DFT (r2SCAN) predicts that cubic Ir<sub>4</sub>RbSb<sub>12</sub> [Im-3] has a spin polarisation of the current, negative for the minority spin of 0.00 %, a lowest plasma frequency of any direction of 1.89 eV, a highest plasma frequency of any direction of 1.89 eV, a resistivity times mean free path of 39.9 10⁻¹⁶ Ω m², a resistivity times mean free path, along the best axis of 39.9 10⁻¹⁶ Ω m² and a resistivity times mean free path, along the worst axis of 39.9 10⁻¹⁶ Ω m².
DFT (r2SCAN) predicts that hexagonal LiP<sub>4</sub>Ru<sub>6</sub> [P-6m2] has a spin polarisation of the current, negative for the minority spin of 0.00 %, a lowest plasma frequency of any direction of 2.19 eV, a highest plasma frequency of any direction of 3.96 eV, a resistivity times mean free path of 20.6 10⁻¹⁶ Ω m², a resistivity times mean free path, along the best axis of 11.0 10⁻¹⁶ Ω m² and a resistivity times mean free path, along the worst axis of 36.8 10⁻¹⁶ Ω m².
DFT (r2SCAN) gives Y2Ni2Ga [Immm] a spin polarisation of the current, negative for the minority spin of 0.00 %, a lowest plasma frequency of any direction of 2.63 eV, a highest plasma frequency of any direction of 4.91 eV, a resistivity times mean free path of 14.8 10⁻¹⁶ Ω m², a resistivity times mean free path, along the best axis of 10.7 10⁻¹⁶ Ω m² and a resistivity times mean free path, along the worst axis of 27.3 10⁻¹⁶ Ω m².
DFT (r2SCAN) gives HfTe2 [P-3m1] a spin polarisation of the current, negative for the minority spin of 0.00 %, a lowest plasma frequency of any direction of 0.91 eV, a highest plasma frequency of any direction of 2.10 eV, a resistivity times mean free path of 73.0 10⁻¹⁶ Ω m², a resistivity times mean free path, along the best axis of 55.0 10⁻¹⁶ Ω m² and a resistivity times mean free path, along the worst axis of 210.2 10⁻¹⁶ Ω m².
r2SCAN+rVV10 predicts that SrCo2Ge2 [I4/mmm] has a spin polarisation of the current, negative for the minority spin of 0.00 %, a root-mean-square Fermi velocity of 4.82 10⁵ m/s, a lowest plasma frequency of any direction of 2.99 eV, a resistivity times mean free path of 21.7 10⁻¹⁶ Ω m², a resistivity times mean free path, along the best axis of 17.2 10⁻¹⁶ Ω m² and a resistivity times mean free path, along the worst axis of 24.9 10⁻¹⁶ Ω m².
DFT (r2SCAN) predicts that cubic AgBiPd<sub>2</sub> [Fm-3m] has a spin polarisation of the current, negative for the minority spin of 0.00 %, a lowest plasma frequency of any direction of 5.92 eV, a highest plasma frequency of any direction of 5.92 eV, a resistivity times mean free path of 11.9 10⁻¹⁶ Ω m², a resistivity times mean free path, along the best axis of 11.9 10⁻¹⁶ Ω m² and a resistivity times mean free path, along the worst axis of 11.9 10⁻¹⁶ Ω m².
DFT (r2SCAN) predicts that monoclinic C<sub>2</sub>OTa<sub>3</sub> [C2/m] has a spin polarisation of the current, negative for the minority spin of 0.00 %, a lowest plasma frequency of any direction of 2.93 eV, a highest plasma frequency of any direction of 5.85 eV, a resistivity times mean free path of 14.2 10⁻¹⁶ Ω m², a resistivity times mean free path, along the best axis of 9.6 10⁻¹⁶ Ω m² and a resistivity times mean free path, along the worst axis of 30.0 10⁻¹⁶ Ω m².
r2SCAN+rVV10 predicts that PdZnIn [Pnma] has a spin polarisation of the current, negative for the minority spin of 0.00 %, a root-mean-square Fermi velocity of 10.00 10⁵ m/s, a lowest plasma frequency of any direction of 4.92 eV, a resistivity times mean free path of 12.3 10⁻¹⁶ Ω m², a resistivity times mean free path, along the best axis of 9.1 10⁻¹⁶ Ω m² and a resistivity times mean free path, along the worst axis of 19.8 10⁻¹⁶ Ω m².
DFT (r2SCAN) gives Mo2OsB2 [Pnnm] a spin polarisation of the current, negative for the minority spin of 0.00 %, a lowest plasma frequency of any direction of 3.21 eV, a highest plasma frequency of any direction of 4.33 eV, a resistivity times mean free path of 12.6 10⁻¹⁶ Ω m², a resistivity times mean free path, along the best axis of 9.6 10⁻¹⁶ Ω m² and a resistivity times mean free path, along the worst axis of 17.6 10⁻¹⁶ Ω m².
DFT (r2SCAN) predicts that orthorhombic Ag<sub>5</sub>Al<sub>2</sub>Mg [Fmm2] has a spin polarisation of the current, negative for the minority spin of 0.00 %, a lowest plasma frequency of any direction of 7.03 eV, a highest plasma frequency of any direction of 7.67 eV, a resistivity times mean free path of 10.8 10⁻¹⁶ Ω m², a resistivity times mean free path, along the best axis of 9.7 10⁻¹⁶ Ω m² and a resistivity times mean free path, along the worst axis of 11.7 10⁻¹⁶ Ω m².
DFT (r2SCAN) gives D022-Ga<sub>3</sub>Ti [I4/mmm] a spin polarisation of the current, negative for the minority spin of 0.00 %, a lowest plasma frequency of any direction of 4.49 eV, a highest plasma frequency of any direction of 4.98 eV, a resistivity times mean free path of 14.3 10⁻¹⁶ Ω m², a resistivity times mean free path, along the best axis of 13.9 10⁻¹⁶ Ω m² and a resistivity times mean free path, along the worst axis of 15.1 10⁻¹⁶ Ω m².
DFT (r2SCAN) gives V3Co [Pm-3n] a spin polarisation of the current, negative for the minority spin of 0.00 %, a lowest plasma frequency of any direction of 3.56 eV, a highest plasma frequency of any direction of 3.56 eV, a resistivity times mean free path of 14.0 10⁻¹⁶ Ω m², a resistivity times mean free path, along the best axis of 14.0 10⁻¹⁶ Ω m² and a resistivity times mean free path, along the worst axis of 14.0 10⁻¹⁶ Ω m².